According to vdW-DF2, the (001) face of NO2Zr6 in Pnnm (14.6 Å thick) has an electron work function of 3.45 eV.
At the r²SCAN level, the (100) face of Au2Ca2Cu in Immm (6.3 Å thick) shows an electron work function of 3.29 eV.
At the r²SCAN+SOC level, the (110) face of Ag3Br2Cl2 in P-1 (9.2 Å thick) shows an electron work function of 6.39 eV.
According to SG4, the (10-10) face of IrOSc3 in R-3c (7.0 Å thick) has an electron work function of 3.02 eV.
At the r²SCAN level, a sheet of MnCoNiSe3 in P21/m (2 layers) (remark: doubtful) shows an electron work function of 5.16 eV.
At the PBEsol level, the (11-20) face of CGaZr2 in R-3m (6.6 Å thick) shows an electron work function of 3.12 eV.
According to HISS, the (001) face of NiPS in P2_1/c (10.9 Å thick) has an electron work function of 5.45 eV.
According to r²SCAN, the (100) face of CaPZr in P4/nmm (14.4 Å thick) has an electron work function of 3.46 eV.
At the HSE06 level, the (100) surface of MoIr8 in I4/mmm (8.1 Å film) shows an electron work function of 4.63 eV.
According to BEEF-vdW, the (11-20) face of Ca2Ga2Mg2Sr in R-3m (7.3 Å thick) has an electron work function of 3.35 eV.
At the PBEsol level, the (100) face of GaNbZr in I4/mmm (9.6 Å thick) shows an electron work function of 3.80 eV.
At the r²SCAN level, the (100) face of GaOZr3 in Cmcm (6.9 Å thick) shows an electron work function of 3.13 eV.